DFT results

amorphous indium gallium zinc oxide with an atomic ratio of In:Ga:Zn = 4:1:1, O atom (bonded to 3 In; 1.87 Å from the defect) at interstitial H (charge -1; as a hydroxyl; nearest metals Ga at 2.3 Å, In at 2.4 Å, In at 2.6 Å, Zn at 2.7 Å and In at 2.7 Å)
functional: HSE06 on r2SCAN geometries
remark: such values missed their lab check; a learned potential made the glass; metals trap two of the electrons, and in HSE06 such forms are almost never as stable as charge +1
quadrupole coupling C_Q of ¹⁷O: 3.83 MHz

InGaZnO$_{4}$ in the amorphous state, O atom (bonded to 1 In, 2 Ga and 1 Zn at 1.90 to 2.25 Å), quenched structure 3, no defects
functional: LAK on r2SCAN geometries
remark: such values missed their lab check; a learned potential made the glass
quadrupole coupling C_Q of ¹⁷O: 3.22 MHz